{"formula": "BaCaSn2O6", "sg": "P4/mmm", "xc": "revTPSS", "remark": "doubtful", "mh* (harmonic average over directions) [m₀]": 1.699}